Calculated properties

product complex of the gas-phase ligand exchange Ru(Me-amd)2(CO)2 + BH3 → RuH(Me-amd)(CO)2 + BH2N(C(CH3)(NCH3))(CH3), singlet; Me-amd: N,N'-dimethylacetamidinate | ωB97X-D3(BJ) | MBO of the extra N–B bond between the two reactants 0.90 | net Hirshfeld charge on the first reactant moiety 0.23 e